Ba2PtSb2Zn in No. 38 by vdW-DF2 -> calculated band gap Eg 0.00 eV
ScTl2InCl6 in R3, -3% uniaxial strain along [1-100] by MACE-MPA-0 (machine-learned potential) -> volume per atom 33.9 Å³ per atom
BiSb3Se6 in No. 6 by rVV10 -> volume per atom 28.7 Å³ per atom
FSeY in No. 186 by DFT-r2SCAN -> reciprocal of the direction-averaged inverse hole effective mass 1.620 mₑ
CoRhTa in No. 194, ε_biax = +3% in the (0001) plane by MACE-MPA-0 (machine-learned potential) -> volume per atom 14.5 Å³ per atom
Mo3CuAl2 in Amm2 by mBEEF -> N(E) within ~0.2 eV of EF 0.750 states/eV per atom
CoRuTaZn in No. 216 by OFR2 -> N(E) within ~0.2 eV of EF 0.149 states/eV per atom
RbKAuSb in Ama2 by DFT-r2SCAN -> total (electronic + ionic) dielectric constant 11.7